First-principles data

HSE12s gives NiRe<sub>2</sub>O<sub>8</sub> in P-3 (FM configuration) a calculated bandgap of 5.02 eV.
HLE16 gives Ca<sub>2</sub>RuCuO<sub>6</sub> in R3 a max. atomic spin moment m<sub>s</sub> of 1.465 μ_B.
DFT (r2SCAN) predicts that Cd<sub>2</sub>Sn<sub>2</sub>PSb<sub>3</sub> in C2 (ε<sub>biax</sub> = -2.4% in the (001) plane) has a cell volume per atom of 31.5 A^3/atom.
SevenNet-l3i5+D3(BJ) (machine-learned potential) gives KBrI<sub>6</sub> in C2/m an enthalpy of formation of -0.77 eV atom⁻¹.
DFT (r2SCAN) gives Ga<sub>3</sub>B<sub>2</sub>N<sub>4</sub>Sb in Cm a calculated bandgap of 0.00 eV.
LAK predicts that Mg<sub>4</sub>ZrAg<sub>5</sub> in P4/mmm has a D(E) averaged from about 0.2 eV below to about 0.2 eV above E<sub>F</sub> of 0.463 states/eV per atom.
OFR2 gives Hf<sub>2</sub>FeIn in P4/mmm a calculated bandgap of 0.00 eV.
r2SCAN+D3(BJ) gives ZrSnSe2Te2 in P-3m1 an enthalpy of formation of -0.82 eV atom⁻¹.
DFT-PBEsol predicts that MgAl2Se2Te2 in C2 has a Debye temperature Θ<sub>D</sub> from the average sound velocity of 220.7 K.
r2SCAN+rVV10 predicts that Si in Pm-3m (started as R-3m) has a D(E) averaged from about 0.4 eV below to about 0.4 eV above E<sub>F</sub> of 0.417 states/eV per atom and a relative energy vs. the Pm-3m polymorph of 2.44 meV/atom.
r2SCAN+D3(BJ) gives Sn<sub>2</sub>PtS<sub>3</sub>Se<sub>3</sub> in P3m1 (+1% uniaxial strain parallel to [1-100]) a strain energy of 0.886 meV/atom and a uniaxial stress (+ tensile, − compressive) of 1.243 GPa.
DFT (r2SCAN) gives CaIn in Pm-3m (on the lattice of CaLi) a c<sub>44</sub> of 24.46 GPa, a speed of sound (longitudinal, polycrystalline) of 3.177 km s⁻¹, a S-wave velocity of the polycrystalline material of 1.912 km s⁻¹ and a Debye temperature Θ<sub>D</sub> from the average sound velocity of 198.1 K.